Calculated properties

HSE06 gives the Ag-vacancy pair (Ag_{Zn}–Vac_{Zn}) in wurtzite ZnO (total magnetic moment 1 μB for q = -2 and 0 μB for q = -3) (remark: the pair isn't bound at some charges) a charge-state transition level (−2/−3) referenced to the VBM of 2.36 eV and a charge-state transition level (−2/−3) under the CBM of 0.18 eV.

r2SCAN on HSE06 geometries predicts that the La-vacancy pair (La_{Zr}–Vac_{O}) in zircon (ZrSiO₄) (charge 0, spin 1/2, about Cs symmetry, nucleus: O with 1 Si at 1.61 Å, 1 Zr at 2.18 Å and 1 La at 2.31 Å, 5.7 Å from the atom with the most spin) (remark: this charge is never the stable one; in a test radical the isotropic part was over 25% off the all-electron value) has an isotropic hyperfine interaction with the oxygen-17 nucleus of -6.66 MHz and a ¹⁷O dipolar hyperfine coupling T (A∥ = a_iso + 2T) of -0.81 MHz.

r2SCAN+rVV10 predicts that a shorted capacitor of wurtzite Al₀.₆₇Sc₀.₃₃N (0001) on Pt(111) and under W(110) (8 cation planes thick, ordered alloy with zigzag chains of the rarer cation, fcc Pt and bcc W strained to fit the film, abrupt single-domain model, polarized toward the top interface, at the interface that the polarization points toward) (remark: not checked against measurements; an electrode reconstructed) has an interface distance d from the film's terminal cations to the electrode's first atomic layer of 2.61 Å, an intralayer buckling of the electrode's 1st layer of 0.40 Å, a net Bader charge on the half of the electrode adjacent to the interface of -3.66 e/nm², an average atoms-in-molecules (AIM) charge q(N) of the film's outermost nitrogen of -2.21 e and a z(outermost N) − z(outermost cations) in the film (z pointing outward) of -0.26 Å.

PBEsol with a finer k-mesh on r2SCAN+rVV10 geometries predicts that a short-circuited TiN(111)/Hf₀.₅Zr₀.₅O₂(001)/TiN(111) capacitor with a polar Pca2_1 film and Ti-terminated electrodes (8 cation planes thick, ordered alloy, rock-salt TiN strained to fit the film, abrupt single-domain model, polarization counted from cubic fluorite, with 1/2 O removed and 1/2 N added for each outermost cation at its top interface, polarized away from the top interface) (remark: not checked against measurements; the film became distorted at an interface; the reference film became distorted at an interface; includes any change in the interface's reconstruction) has an energy change from the stoichiometric interface (relative to O2 and N2 at 0 K, uncorrected) of 1.88 eV per O replaced.

r2SCAN molecular dynamics gives the recoil ejection of SiBr from the surface of (100) face of silicon, 2×1 reconstructed and covered with one hydrogen per dimer atom, after 3.4 hydrogen atoms per square nanometer are swapped for bromine (T = 0 K, supercell area 1.18 nm², one trajectory following a 19.03 eV outward normal recoil of the whole SiBr species, with its Si atom 2.07 Å deeper than the topmost atom and 3 Si–Si bonds to the surface) an atomic-sphere magnetic moment of the SiBr group at t = 9.03 fs of 0.00 μB, an atomic-sphere magnetic moment of the SiBr group at t = 18.41 fs of 0.00 μB, an atomic-sphere magnetic moment of the SiBr group at t = 28.05 fs of 0.00 μB, an atomic-sphere magnetic moment of the SiBr group at t = 38.02 fs of 0.27 μB, an atomic-sphere magnetic moment of the SiBr group at t = 50.13 fs of 0.00 μB and an atomic-sphere magnetic moment of the SiBr group at t = 60.99 fs of 0.00 μB.

r2SCAN gives a N-for-O substitution (N_{O}) in anatase TiO₂ (total magnetic moment 0 μB for q = +5 and 1 μB for q = +4) (remark: it has rearranged away from the named sites; one charge is never the lowest (negative U); the host also self-traps holes; such energies were too low in their lab check) an E_em^vert (h⁺ capture, initial q = +4) of 0.12 eV.

rev-vdW-DF2 predicts that atomic I adsorbed on Si-terminated C54-TiSi2(111) precovered with 1.7 C6H6 per nm² (1.82 nm² of surface per periodic cell) (remark: this method missed its lab check on clean surfaces) has an energy of adsorption (negative = exothermic) of -2.59 eV.

r2SCAN+rVV10 gives the etch step (*O)3Si(OH) + HF(g) + NH3(g) → (*O)2SiF(OH) + *OH + NH3(g) (HF breaking the Si-O back bond, with NH3 as the proton's relay) on amorphous SiO2 with 2.1 OSiMe3 and 2.1 OH per nm² (at the Si that starts bonded to O at 1.60, O at 1.61, O at 1.62 and O at 1.65 Å, whose 1.61 Å bond breaks, 1.45 nm² cell) (remark: this method missed its lab check on barriers; a lower path may exist; one patch of a glass that a learned potential made; one site of one small amorphous model) a transition-state energy relative to the separated reactants of 0.08 eV and an E_a,rev (from an intermediate) of 0.16 eV.

r2SCAN ΔSCF on r2SCAN+rVV10 geometries predicts that a C atom (bonded to H and 2 C, and to Si of the surface; one of 2 alike) of intact adsorbed CpH on bare, unpassivated NiSi(010) (space group No. 62, Pnma setting, b shortest) (adsorbed at a surface density of 0.89 × 10¹⁴ per cm²) (remark: its lab check passed, but had no case like this; the thin slab distorts; the surface is metastable, as it has a lower form) has a binding energy of the C 1s photoemission line (zero at the Fermi level, calibrated using one measured line) of 283.99 eV.

PBEsol on rescaled r2SCAN geometries predicts that a freestanding NW (wire axis ∥ [001], D = 1.06 nm) of TiSi (space group Pnma) (30 atoms per unit cell, composition Ti₁₅Si₁₅) (remark: not checked against measurements) has a per-atom excess energy E_exc vs. bulk (0 K) of 0.742 eV/atom and an excess energy normalized by the nominal surface area at 0 K of 2.16 J/m^2.

r2SCAN+rVV10 predicts that Ge(111), with one Cl on each top Ge atom, after adsorbing 6.4 Cl per nm² (1.25 nm² cell) (remark: a rebuilt layer, which a real surface needn't reach; from a provisional projection) has an ICOHP(Cl-Ge), mean for added Cl bonded to 1 Ge of -6.50 eV and an ICOBI bond index of the Cl–Ge bonds, averaged over added Cl with Ge coordination number 1 of 0.90.

CCSD(T)//ωB97X-D3(BJ) predicts that gas-phase AlH(CH₃)₂ + (CH₃)₂NNH₂ ⟶ AlH(CH₃N(CH₃)NH)(CH₃) + CH₄ has a Δ_rH(298 K) of -117.7 kJ mol⁻¹.

BEEF-vdW on rescaled rev-vdW-DF2 geometries gives subsurface interstitial F under the Ru(10-10) surface (the most weakly bound atom of an adsorbed layer of 10.1 F atoms/nm² (7 per cell), with the others left on the surface, most stable site 2.15 to 4.3 Å deep) (remark: the same calculation in rev-vdW-DF2 missed its lab check on pure metals) an energy relative to the adsorbed state F* of 5.50 eV.

r2SCAN predicts that O on F's site next to interstitial F in CaF2 (space group Fm-3m) (in its lowest form at each charge) (remark: the spin is unsure; not checked against measurements) has a lowest principal value of the force dipole tensor at defect charge q = 0 (positive when it dilates the crystal) of 3.0 eV, an intermediate principal elastic dipole component, charge 0 (sign convention: positive = expansive) of 5.7 eV and a largest principal value of the elastic dipole tensor in charge state 0 (positive for lattice expansion) of 5.7 eV.

RPBE ΔSCF on r2SCAN+rVV10 geometries gives a Cl atom (in Cl4Ta; bonded to Ta; one of 2 alike) of reacted TaCl5 (split into Cl4Ta (on Al and Ru) and Cl (on Al and Ru)) on bare, unpassivated (110) RuAl (adsorbed at a surface density of 1.00 × 10¹⁴ per cm²) (remark: not checked against measurements; other products may be lower) a ΔE_B(Cl 2p3/2) + Φ(adsorbate-free surface), relative to the average over 5 Cl bonded to Ta in gaseous TaCl₅ of -2.63 eV.

G0W0@ωB97X-D3(BJ)//ωB97X-D3(BJ) gives gaseous GaMe(NH3) (name: ammine(methyl)gallium) (remark: not checked against measurements) an IE of occupied level 8, numbered from the top with degenerate levels merged of 28.6 eV.

detailed balance with unit sticking on r2SCAN+rVV10//rev-vdW-DF2 gives N(CH₃)₃* on Al-terminated NiAl(100) (remark: the same calculation in rev-vdW-DF2 missed its lab check on binding energies) a log10(k_des/s⁻¹) at 200 °C of 4.3, a log10(k_des/s⁻¹) at 300 °C of 6.4 and a log10(k_des/s⁻¹) at 400 °C of 7.9.

rev-vdW-DF2 predicts that the transition state for F penetration into the Al-terminated Al₃Ti(110) surface (5.7 fluorine atoms per square nanometre adsorbed (4 per cell), the most weakly bound one between its most stable site up to 2.15 Å deep and its most stable site 2.15 to 5 Å deep, the others staying on the surface) has a F local-mode frequency, lower of two normal to the migration path, host frozen of 196 cm⁻¹ and a F local vibrational mode (LVM) frequency, higher of two normal to the migration path, host frozen of 511 cm⁻¹.

r2SCAN gives an O atom (bonded to 1 In, 1 Ga and 1 Zn; 3.33 Å from the defect) at an O vacancy holding two H (charge +2; as one H on metal and a hydroxyl; the missing O was bonded to 3 In and 1 Zn; nearest metals In at 2.2 Å, In at 2.4 Å, Zn at 2.5 Å, In at 3.1 Å and In at 3.2 Å) in amorphous In-Ga-Zn oxide (In:Ga:Zn = 1:3:6) (remark: such values missed their lab check; a learned potential made the glass) an oxygen-17 quadrupolar coupling C_Q of 5.06 MHz and an asymmetry η_Q of the quadrupole coupling tensor of 0.67.

r2SCAN with a full core hole predicts that an O atom (neighbours Ga at 1.84 Å (which has 4 O), Ga at 1.85 Å (4 O), Ga at 2.01 Å (5 O)) in Ga-Zn-O in the amorphous phase (Ga:Zn at. ratio 1:1) (melt-quench model no. 4, without defects, 1 eV smearing, energy calibration from the experimental ZnO peak position) (remark: not checked against measurements; a learned potential made the glass) has an O K-edge absorption cross section at the 1st of 2 peaks of 1.42 Mb and an O K-edge XAS intensity at the top of peak 2 of 2 (as a cross section) of 0.86 Mb.

rev-vdW-DF2 gives the band of the C-C stretch of CH3 bonded to C (the lower in wavenumber of 2 such; 2 modes per cell) at the reacting site before the step O-SiH2(NEt2)* + H2O → O-SiH2(OH)* + HNEt2 (earlier: SiH2(NEt2)2 binds at O-H and loses NEt2 as HNEt2) on amorphous InGaZnO₄ with a surface OH density of 6.9 nm⁻² (cell covering 1.2 square nanometres) (remark: one small patch, and a learned potential made the glass) an average bond length for the stretching mode of 1.526 Å.

DD-PBE0 on HSE06 geometries predicts that the N-Sr pair (N_{O}–Sr_{Hf}) in HfO₂ (space group Pca2₁) (charge 0, spin 1/2, on the O site with 3 Hf at a mean 2.10 Å, about C1 symmetry, nucleus: Hf with 7 O at 2.02 to 2.34 Å, 2.97 Å from the atom with the most spin) (remark: the electron may be partly the host's own; the isotropic part lacks core polarization) has an isotropic hyperfine coupling constant of ¹⁷⁷Hf of 11.2 MHz and a ¹⁷⁷Hf dipolar HFC A_dip (A∥ = A_iso + 2A_dip) of 1.74 MHz.

rev-vdW-DF2 gives OH* on Ir(211) with C5H5 preadsorbed at 1.6 nm⁻² (1.82 nm² of surface per periodic cell) (remark: this method missed its lab check on clean surfaces; the clean surface's cell may differ in width) an E_ads − E_ads(clean surface), positive if weaker of 0.11 eV.

optB88-vdW//rev-vdW-DF2 predicts that HCOOH adsorbed on N(CH₃)₂-precovered Mo(110) with 2.7 N(CH₃)₂ per nm² (1.12 nm² of surface per periodic cell) (remark: the same calculation in rev-vdW-DF2 missed its lab check on clean surfaces) has an energy of adsorption (negative = exothermic) of -1.62 eV and an E_ads − E_ads(clean surface), positive if weaker of 0.10 eV.